Calculated properties

- MgC$_{20}$N$_{2}$F$_{28}$ [P$\bar{1}$]: r2SCAN+rVV10 lattice energy 193.8 kJ/mol, lattice energy without the dispersion term 48.8 kJ/mol
- C$_{2}$F$_{6}$ [C2/m]: r2SCAN+rVV10 lattice energy 40.8 kJ/mol
- N$_{2}$SeS$_{2}$O$_{2}$ [C2/c]: r2SCAN+rVV10 lattice energy 92.0 kJ/mol
- SeF4 [P212121]: r2SCAN+rVV10 lattice energy 71.6 kJ/mol
- ruthenium oxide RuO$_{4}$ [C2/c]: r2SCAN+rVV10 lattice energy 63.0 kJ/mol
- N6SO2 [C2/c]: r2SCAN+rVV10 lattice energy 70.0 kJ/mol
- MoTe6O6F30 [P-1]: r2SCAN+D4 lattice energy 178.6 kJ/mol, lattice energy without the dispersion term 58.2 kJ/mol
- SnI4 [P21/c]: r2SCAN+rVV10 lattice energy 84.1 kJ/mol